First-principles data

iridium monosilicide (Pnma), freestanding 1.88 nm thick membrane with (001) surface orientation, made, 24 atomic layers, both faces Si-terminated and cut 0.89 Å above the next Ir layer, 300 K, current along [010], by projection on atomic spheres by DFT-r2SCAN => share of the ballistic conductance (layer 7 from the top, Ir) 8.2 %, share of the ballistic conductance (layer 8 from the top, Si) 0.6 %, share of the ballistic conductance (layer 9 from the top, Si) 0.5 %, share of the ballistic conductance (layer 10 from the top, Ir) 5.9 %, share of the ballistic conductance (layer 11 from the top, Ir) 6.6 %, share of the ballistic conductance (layer 12 from the top, Si) 0.4 %
zirconium nitride (Fm-3m), freestanding 3.04 nm thick membrane with (111) surface orientation, made, 23 atomic layers, both faces Zr-terminated, 300 K, current along [10-1], by projection on atomic spheres by DFT-r2SCAN (remark: magnetic here, unlike the bulk, perhaps spuriously; functionals differ widely on its moments) => share of the ballistic conductance (layer 7 from the top, Zr) 6.4 %, share of the ballistic conductance (layer 8 from the top, N) 1.7 %, share of the ballistic conductance (layer 9 from the top, Zr) 7.7 %, share of the ballistic conductance (layer 10 from the top, N) 1.7 %, share of the ballistic conductance (layer 11 from the top, Zr) 7.5 %, share of the ballistic conductance (layer 12 from the top, N) 1.7 %